First-principles data

r²SCAN predicts that Sr4SiSe2 in C2/m, no. 12 (NSP calculation) has a formation energy of -1.45 eV/atom.